## α-cristobalite SiO2(101) with 4.9 single silanols per nm², band of the skeletal bend at C bonded to three C and Hf (3 modes per cell) at the reacting site after the step O-H* + Hf(MeCp)2Me(OMe) → O-Hf(MeCp)2(OMe)* + CH4, 1.6 nm² cell
DFT-PBEsol results
remark: not checked against measurements; another conformer than in r2SCAN+rVV10; the product may have lower forms; rough, from few k-points
IIR per cell (in-plane, x + y): 8.6 km/mol

## elementary step CH2OH* + * → HCHO* + H* on NiAl(100) with Al termination
r²SCAN+rVV10//rev-vdW-DF2 results
remark: the same calculation in rev-vdW-DF2 missed its lab check
barrier height from the adsorbed reactant to the transition state: 0.58 eV

## polar orthorhombic Hf0.5Zr0.5O2 (space group 29) with cation-site Sr at 6.25% and compensating O vacancies on 3.12% of the O sublattice, (111) film at 0% biaxial strain, one quasi-random Hf15Zr15Sr2O62 cell, uniform polarization reversal with oxygen crossing the cation planes, through Pbcm
DFT-PBEsol results
remark: the same calculation in r2SCAN+rVV10 missed its lab check; real films switch at far lower fields
ideal coercive field from the steepest point of the switching energy profile, forward: 17.9 MV/cm
backward intrinsic coercive field (maximum-slope estimate from the switching path): 17.4 MV/cm

## O_i near the a-HfO2/a-InGa3Zn2O8 interface, 0.0 Å into the amorphous HfO2 from interface 2, bonded to 2 O at charge +2, bonded to 2 Hf + 1 In + 1 Zn at charge -2
HISS results
remark: one site in one model; includes a wider rearrangement of the stack; the defect moves or rebonds away from this site; not converged with the cell's size; the same calculation in HSE06 missed its lab check
U_eff (q = -1): -0.45 eV

## gas-phase protonolysis TS for Ga(C2H5)3 + PH3 → Ga(C2H5)2(PH2) + C2H6, singlet path
ωB97X-D3(BJ) results
magnitude of ν_imag: 1333 cm-1
Ga···H separation in the additional bonding contact between the reactants: 1.73 Å
order of the additional gallium-hydrogen bond between the two reacting species from Mayer analysis: 0.22
total Hirshfeld charge of the reactant 1 fragment: 0.03 e

## the aqueous cleavage of the B-O bond of BF2-OSi(OH)3 (a cluster model of borosilicate glass) by acid hydrolysis with H3O⁺, 3 further explicit waters, etchant at 1 mol/L, associative path
PBE0-D3(BJ)/SMD//B3LYP-D4 results
remark: this method missed its lab check
product-complex free energy at 25 °C, referenced to the free reactants: 4.4 kJ/mol

## amorphous In-Ga-Zn oxide (In:Ga:Zn = 1:2:1), In atom (bonded to 5 O at 2.06 to 2.19 Å), defect-free, quenched sample 5
DFT-r2SCAN results
remark: such values missed their lab check, which had only other elements; a learned potential made the glass
¹¹⁵In quadrupolar coupling constant C_Q: 329 MHz
asymmetry parameter of the nuclear quadrupole interaction: 0.35

## Si dangling bond (backed by one Ge, one O and one Si) near the interface of HfO2/SiO2 on Si0.75Ge0.25(001) strained to Si, 0.6 Å into the Si0.75Ge0.25 from interface 1, the upper (001) face of Si0.75Ge0.25 against SiO2, total charge 0, reaction: Si• + H2O → Si-OH + H
r²SCAN+rVV10 + transition-state theory with a kT/h prefactor results
remark: one path at one site in one model; the released atom ends up bonded, not free; an end point may not be fully relaxed; the products have a lower arrangement; not checked against measurements
log10(k_reverse [s⁻¹]) at 125 °C, incl. ZPE: 6.0
log10(k_reverse [s⁻¹]) at 400 °C, incl. ZPE: 9.1

## hydroxylated β-Ga2O3(010) with a terminal-OH coverage of 5.8 per nm² and a bridging-OH coverage of 5.8 per nm², reaction O-H* + Ga(NMe2)3 → O-Ga(NMe2)2* + HNMe2 (first ligand exchange), 1.37 nm² cell
ωB97M-V//r²SCAN+rVV10 results
remark: r2SCAN+rVV10 missed its lab check on barriers; a higher saddle may lie on the way; the saddle covers only a later part of the step
energy barrier measured from the start of the path: 0.28 eV
ΔE‡ measured from the infinitely separated reactants: -1.72 eV
overall activation energy, largest rise from any state to a later one, with desorption included: 0.28 eV

## F-transfer step from adsorbed POF3 to the Pt(111) surface, POF3* → PF2O* + F*
optB88-vdW//rev-vdW-DF2 results
remark: the same calculation in rev-vdW-DF2 missed its lab check; the saddle is mainly another motion than the bond's breaking
barrier height from the adsorbed reactant to the transition state: 0.74 eV
ETS − E(gas-phase reactant): 0.36 eV

## Hf0.5Zr0.5O2 in the polar orthorhombic Pca2_1 structure with La replacing 6.25% and Y replacing 6.25% of the cations, charge-balanced by vacancies on 3.12% of the O sites, stress-free, one quasi-random Hf14Zr14La2Y2O62 cell, single domain, axis 1 the long one and 3 along the polarization as counted from fluorite
DFT-HSE06 results
remark: not checked against measurements
elastic constant C44: 76 GPa
elastic constant C55: 58 GPa
elastic constant C66: 94 GPa

## gas-phase abstraction TiCpCl3 + GeH3 → TiCpCl2 + GeH3Cl
transition-state theory with Eckart tunneling on ωB97M-V//ωB97X-D3(BJ) results
remark: not checked against measurements
log10 of the reaction efficiency k/k_coll at 100 °C in the high-pressure limit: -6.0
log10 of the reaction efficiency k/k_coll at 200 °C in the high-pressure limit: -5.8
log10 of the reaction efficiency k/k_coll at 300 °C in the high-pressure limit: -5.6
log10 of the reaction efficiency k/k_coll at 400 °C in the high-pressure limit: -5.5

## gas-phase reaction Hf(CH3O)4 + HCOOH → Hf(CH3O)3(HCOO) + CH3OH
ωB97M-V//ωB97X-D3(BJ) results
remark: this method missed its lab check on transition metals' reaction enthalpies
heat of reaction ΔH at 298 K: -34.1 kJ/mol
free enthalpy of reaction ΔrG at 100 °C and 1 bar: -34.3 kJ/mol
free enthalpy of reaction ΔrG at 200 °C and 1 bar: -35.2 kJ/mol
free enthalpy of reaction ΔrG at 300 °C and 1 bar: -36.2 kJ/mol
free enthalpy of reaction ΔrG at 400 °C and 1 bar: -37.4 kJ/mol

## polar Pca2₁ phase of ZrO2 with 6.25 cat.% La and 6.25 cat.% Nb, (001) film at +2% biaxial strain, one quasi-random Zr28La2Nb2O64 cell, lowest unconstrained path found for polarization reversal in 32 formula units
DFT-r2SCAN results
remark: not checked against measurements; the path passes a structure below both polar states
activation barrier for ferroelectric switching: 0.5 meV per formula unit

## (001)-oriented monoclinic ZrO2 after surface hydroxylation (7.5 × 10¹⁴ OH/cm² in bridging sites), C atom (in C6H18HfN3; bonded to 3 H and N; one of 6 alike) of the adsorbed product of the step O-H* + Hf(NMe2)4 → O-Hf(NMe2)3* + HNMe2, coverage 0.93 per nm²
HSE06 ΔSCF on r²SCAN+rVV10 geometries results
remark: not checked against measurements; the product may have lower forms
core-level C 1s binding-energy shift relative to C bonded to 3 H and N in gaseous Hf(NMe2)4, a mean over 8 such atoms: -0.59 eV

## RuAl (ruthenium aluminide) [No. 221], O adatom on the (110) surface, unreconstructed, with the step along [1-11], on the vicinal (5 4 -1) surface with terraces 10.9 Å wide, one O per 10.3 Å of step, with O at the step, bonded to 1 Al of the step's edge and 1 Ru of the step's edge
DFT-PBEsol results
remark: converged only to about 0.04 eV
WF shift vs. the pristine surface: 0.23 eV

## parallel MoSi2N4 bilayer sliding from AbBcBbA BcCaCcB to AbBcBbA CaAbAaC stacking, under a vertical pressure of 2 GPa, sites lettered from the bottom, anions in capitals
rev-vdW-DF2 results
remark: not checked against measurements; this method probably binds layers somewhat too strongly
activation energy for interlayer sliding: 18.45 meV per unit cell
sliding barrier per area ΔE/A: 2.527 meV/Å^2

## amorphous oxide with a metal composition of In:Ga:Zn = 4:1:1, O atom (bonded to 3 In and 1 Zn at 2.06 to 2.22 Å), defect-free, quenched sample 5
HSE06 on r²SCAN geometries results
remark: such values missed their lab check; a learned potential made the glass
¹⁷O quadrupolar coupling constant C_Q: 2.75 MHz

## a-Ga-Zn-O (cation ratio Ga:Zn = 2:1), O atom (neighbours Ga at 1.89 Å (which has 4 O), Ga at 1.91 Å (4 O), Ga at 1.96 Å (5 O); 2.47 Å from the defect) at an O vacancy (charge +2; the missing O was bonded to 3 Ga; nearest metals Ga at 2.2 Å, Ga at 2.2 Å, Ga at 2.8 Å, Ga at 3.3 Å and Zn at 3.4 Å)
LAK with a full core hole on r²SCAN geometries results
remark: such values missed their lab check; a learned potential made the glass; includes a lasting rearrangement of the glass
defect-induced shift of the same atom's O K-edge onset: -0.33 eV
shift in the center of gravity of the O K-edge absorption relative to the same atom without the defect: -0.14 eV

## Ru(EtCp)2 adsorbed on fluorinated anatase TiO2(101), with 5.2 terminal F and 5.2 bridging F per nm², coverage 0.86 per nm², intact
RPBE-D3//r²SCAN+rVV10 results
remark: not checked against measurements; its spin isn't that in which it was relaxed; the gap nearly closes, so it's sensitive to the cell and method
adsorption energy, defined as E(adsorbate/surface) − E(surface) − E(free adsorbate): -1.21 eV

## amorphous Al2O3 on amorphous SiO2, Al atom (bonded to 5 O at 1.81 to 2.01 Å; 4.0 Å from the defect's centre; at the interface) at an O vacancy with added 2 H (charge +4; 1.4 Å into the amorphous Al2O3 from the interface) in a stack
HSE06 ΔSCF results
remark: atoms' shifts narrowly missed their lab check; one small model of the interface; includes a wider rearrangement of the stack; an unsure alignment; the passivant doesn't stay bonded at the defect; the frozen core made Al's shifts 12% off in test molecules
Al 2p BE shift (reference: mean peak position inside the amorphous Al2O3, defect absent): 3.27 eV

## reaction Ir(acac)(CO)2* + O* → Ir(acac)(CO)* + CO2* on Ir(211) precovered with 7.7 O per nm², 1.82 nm² cell, acac: acetylacetonate
harmonic transition-state theory on rev-vdW-DF2 results
remark: this method missed its lab check on clean surfaces' barriers; an adsorbed state may be short-lived; it may split as it lands; the path may rise further; only an estimate, as no saddle converged; may be too fast, as any rise to the separated fragments isn't counted
log10 of the forward rate constant in site⁻¹ s⁻¹ at 200 °C and unit coverages: 3.7
log10 of the forward rate constant in site⁻¹ s⁻¹ at 300 °C and unit coverages: 5.3
log10 of the forward rate constant in site⁻¹ s⁻¹ at 400 °C and unit coverages: 6.5

## wurtzite gallium nitride [No. 186], indium-beryllium pair (In_Ga–Be_i), charge +2, Cs symmetry, local vibrational mode: the 4th highest of 5, in a phonon gap
DFT-r2SCAN results
remark: its lab check passed, but had no case like this
harmonic wavenumber: 476 cm-1

## ferroelectric orthorhombic hafnium oxide, magnesium-tantalum pair (Mg_Hf–Ta_Hf), charge 0, spin 1/2, about C1 symmetry, nucleus: Ta with 7 O at 1.86 to 2.22 Å, part of the defect, 3.49 Å from the atom with the most spin
DD-PBE0 on HSE06 geometries results
remark: transition-metal guests' couplings missed their lab check; this charge is never the stable one; the electron may be partly the host's own; the isotropic part lacks core polarization
A_dip(¹⁸¹Ta) (A∥ = A_iso + 2A_dip): 0.11 MHz